KBa2Cr4P4 [No. 107]; r2SCAN+rVV10 (remark: the magnetic order is undecided); net magnetic moment μ 0.00 Bohr magnetons per atom
SrCa15YCu31O64 [No. 1]; r2SCAN+U; V/N 11.1 Å^3/atom
CsTi24Ta6Ga9C18O6 [P-62m]; r2SCAN; calculated density 6.38 g/cm³; energy relative to competing phases 75 meV per atom; atomization energy per atom 6.49 eV per atom; N(EF) 0.37 per eV per atom
Mg2RuO4 [P4122]; r2SCAN; calculated density 4.69 g/cm³; energy relative to competing phases 35 meV per atom; atomization energy per atom 5.19 eV per atom
Hf5AgHg2 [No. 132]; r2SCAN; formation energy -0.03 eV per atom
CsTa7Ru8Ge2As4Te2 [No. 166]; r2SCAN+rVV10; V/N 19.4 Å^3/atom
Lu3Ru4Ge13 [No. 223]; r2SCAN; V/N 17.8 Å^3/atom
(11-20)-oriented Mn2Fe7Si3 surface [No. 156]; r2SCAN; work function 4.71 eV